Computed values

We ran PBEsol on HSE06 geometries on a substitutional Pd impurity at the Hf site (Pd(Hf)) in monoclinic HfO2 (space group P2_1/c) (charge +1, spin 1/2, about C1 symmetry, nucleus: Hf with 7 O at 2.04 to 2.32 Å, 2.32 Å from the atom with the most spin) (remark: hardly checked against measurements for such a metal; the isotropic part lacks core polarization) and found that its isotropic hyperfine coupling constant of ¹⁷⁷Hf is -10.1 MHz and its dipolar ¹⁷⁷Hf hyperfine coupling constant T (A∥ = a_iso + 2T) is -0.33 MHz.